First-principles data

1. Ag4Si2TeSe5 [Cm]: HSEsol computed electronic band gap 0.73 eV
2. Ba$_2$MgAu$_3$Zn$_4$ [P$\bar{4}$m2, tetragonal], neutral Au vacancy defect (4-fold site), 30-atom supercell, referenced to the pure elements: HSE06 (remark: doubtful: it includes the strain energy of another functional's geometry) E$_{form}$ 1.71 eV
3. rutile-type RuO$_2$, Cd-for-Ru substitution, 6.25% Cd doping: r²SCAN+rVV10+SOC DOS near E$_F$ (about ±0.4 eV) 0.585 states/eV per atom
4. C15 TaV$_2$ [Fd$\bar{3}$m, cubic], Sc-for-Ta substitution, 1 out of 8: r²SCAN+rVV10 substitution energy E$_{sub}$ 1.75 eV
5. Pb5Se2Te3 [Immm]: LDA computed largest E$_g$ near the Fermi energy 0.256 eV, computed energy separation between the highest filled and lowest empty states 0.256 eV
6. Sn3O4 [Pbam], (100) surface, 10.9 Å film: vdW-DF-C09 computed lowest direct band-gap energy E$_{dir}$ 1.080 eV
7. Ti$_2$ZrMoSe$_8$ [C2/m, monoclinic]: r²SCAN magnetic moment 0.17 μ_B/atom
8. K$_4$ZnSb$_2$ [R$\bar{3}$m, rhombohedral]: HSE06 computed electronic band gap 1.45 eV
9. Sc$_6$Ru$_5$Sn [Immm, orthorhombic]: PET-OMat-S (machine-learned potential) K$_0$ 126 GPa
10. Ga8P3As4Sb [Pm], Se substituting for As (site 2 of 4), 1 in 8: PET-OMat-S+D3(BJ) (machine-learned potential) substitution energy E$_{sub}$ -0.09 eV
11. BaAlGaB2O7 [R3]: MACE-MPA-0+D3(BJ) (machine-learned potential) formation energy -2.76 eV atom⁻¹
12. half-Heusler VRuSb [F-43m], (110) surface, 6.3 Å film: r²SCAN specific surface energy 1.87 J/m²
13. Al$_2$O$_3$ (110) [C2/c, monoclinic], 9.3 Å thick film: PBEsol specific surface energy 1.32 J/m²; vs measured: Al2O3 (phase not stated): mean surface energy 0.905 J/m² (polycrystal)
14. Y2Sn3Sb [I41/amd], Ge substituting for Sn (12-fold site), 1 in 12: HSE06 (remark: doubtful: it includes the strain energy of another functional's geometry) substitution energy E$_{sub}$ 0.04 eV
15. Fe$_9$Ge (010) [C2/m, monoclinic], 4.0 Å thick film: r²SCAN E$_{vac}$ − E$_F$ 4.64 eV
16. orthorhombic EuF$_3$: r²SCAN computed largest E$_g$ near the Fermi energy 3.602 eV, computed energy separation between the highest filled and lowest empty states 0.760 eV
17. Mg$_2$Zn$_3$Al$_2$ (100) [C2/m, monoclinic], 9.1 Å thick film: optB88-vdW DOS near E$_F$ (about ±0.2 eV) 0.298 states/eV per atom
18. Pd$_2$AuZn [P4/mmm, tetragonal]: r²SCAN DOS near E$_F$ (about ±0.4 eV) 0.246 states/eV per atom
19. LiMnF$_4$ (110) [P2$_1$/c, monoclinic], 8.5 Å thick film: WC VBM depth below vacuum 6.41 eV
20. TiRu6Al5 [Cmmm]: r²SCAN+SOC DOS near E$_F$ (about ±0.4 eV) 0.695 states/eV per atom
21. GaAl$_3$P$_2$Sb$_2$ (010) [Cm, monoclinic], 8.2 Å thick film: AM05 computed electronic band gap 1.03 eV
22. Pb3CdS2Se2 [R-3m]: PBEsol computed electronic band gap 0.38 eV
23. BeZn$_2$Hg$_2$Te$_5$ [Pm, monoclinic]: LC-ωPBE absorption edge at α = 10 μm⁻¹ 6.301 eV, reflectance R at λ = 589 nm 14.47 %, refractive index n (λ = 589 nm) 2.228, k (589 nm) 0.000, refractive index n (λ = 193 nm) 3.188, k (193 nm) 0.257
24. Y2NiSi2 [C2/m], (001) surface, 8.8 Å film: LDA E$_{vac}$ − E$_F$ 2.87 eV